DFT results

When a (010)-oriented TaCo surface (space group Cmcm, no. 63) (4.1 Å film) is calculated with r2SCAN+rVV10, the E$_{vac}$ − E$_F$ is 3.91 eV.
We ran PBEsol on a (101)-oriented Nb$_2$Pd surface (space group I4/mcm, no. 140) (4.0 Å film) and found that its E$_{vac}$ − E$_F$ is 4.17 eV.
When a (100)-oriented SrMgPd$_2$Ga surface (space group I$\bar{4}$m2, no. 119) (8.4 Å film) is calculated with r2SCAN, the E$_{vac}$ − E$_F$ is 3.55 eV.
When a (110)-oriented HfAuIn surface (space group I4/mmm, no. 139) (4.8 Å film) is calculated with r2SCAN, the E$_{vac}$ − E$_F$ is 4.24 eV.
When a (010)-oriented Zr$_2$Mo$_3$Si$_4$ surface (space group P2$_1$/c, no. 14) (10.1 Å film) is calculated with HSE06, the E$_{vac}$ − E$_F$ is 3.60 eV.
We ran PBEsol on a (110)-oriented CoPt$_5$Ni$_4$ surface (space group P4/mmm, no. 123) (5.7 Å film) and found that its E$_{vac}$ − E$_F$ is 5.40 eV.
We ran r2SCAN on the (110) surface of LiTaCoGa (space group F-43m) (10.3 Å film) and found that its E$_{vac}$ − E$_F$ is 3.45 eV.
When a (100)-oriented LaGa$_3$ surface (space group C2/m, no. 12) (10.9 Å film) is calculated with LDA, the E$_{vac}$ − E$_F$ is 3.95 eV.
We ran r2SCAN+rVV10 on the (010) surface of InAuNiSn (space group C2/m) (8.3 Å film) and found that its E$_{vac}$ − E$_F$ is 4.46 eV.
When a film, in (001) orientation, of Ni$_2$AuCu$_8$ (about 11 Å thick (on the ordered crystal's own axes)) is calculated with BLYP, the E$_{vac}$ − E$_F$ is 4.23 eV.
When a (10$\bar{1}$0)-oriented La$_3$RhIn$_3$Sn$_2$ surface (space group P$\bar{6}$2m, no. 189) (13.3 Å film) is calculated with r2SCAN, the E$_{vac}$ − E$_F$ is 3.14 eV.
We ran PBEsol on a (110)-oriented Y$_2$PtAl surface (space group P4/mmm, no. 123) (10.0 Å film) and found that its E$_{vac}$ − E$_F$ is 3.53 eV.
We ran r2SCAN-L on a (010)-oriented Co$_4$Al$_5$Si surface (space group C2/m, no. 12) (7.9 Å film) and found that its E$_{vac}$ − E$_F$ is 4.65 eV.
When a (110)-oriented InGaAs$_2$ surface (space group Amm2, no. 38) (8.7 Å film) is calculated with SG4, the E$_{vac}$ − E$_F$ is 4.20 eV.
We ran optPBE-vdW on the (110) surface of Ti4Ta4W3 (space group C2/m) (8.9 Å film) and found that its E$_{vac}$ − E$_F$ is 4.47 eV.
When a film, in (100) orientation, of Ti$_2$Pd$_2$Ag (about 15 Å thick (on the ordered crystal's own axes), with Au for the outermost Pd) is calculated with r2SCAN (remark: doubtful), the E$_{vac}$ − E$_F$ is 3.86 eV.
We ran r2SCAN on a (110)-oriented Ti$_2$MoPd surface (space group Fm$\bar{3}$m, no. 225) (8.8 Å film) and found that its E$_{vac}$ − E$_F$ is 4.47 eV.
When a (11$\bar{2}$0)-oriented Sn$_2$Si$_7$C surface (space group R3m, no. 160) (7.7 Å film) is calculated with r2SCAN, the E$_{vac}$ − E$_F$ is 4.61 eV.
We ran r2SCAN on a (110) film of La2AuGe (about 10 Å thick (on the ordered crystal's own axes), with Y for the outermost La) and found that its E$_{vac}$ − E$_F$ is 3.47 eV.
When a (001)-oriented CaRhSn$_2$ surface (space group Cmcm, no. 63) (14.9 Å film) is calculated with r2SCAN, the E$_{vac}$ − E$_F$ is 4.11 eV.
We ran PBEsol on a (100)-oriented MnPt$_7$Ge$_2$ surface (space group I4/mmm, no. 139) (7.9 Å film) and found that its E$_{vac}$ − E$_F$ is 5.12 eV.
When a (100)-oriented CaMnFeSi$_2$ surface (space group I$\bar{4}$m2, no. 119) (3.8 Å film) is calculated with HSE06, the E$_{vac}$ − E$_F$ is 3.49 eV.
We ran HSE06 on a (11$\bar{2}$0)-oriented MgSc$_2$Pd$_4$Sn surface (space group R$\bar{3}$m, no. 166) (11.4 Å film) and found that its E$_{vac}$ − E$_F$ is 3.94 eV.
We ran rev-vdW-DF2 on the (110) surface of NbMoGe4 (space group C2/m) (9.3 Å film) and found that its E$_{vac}$ − E$_F$ is 4.93 eV.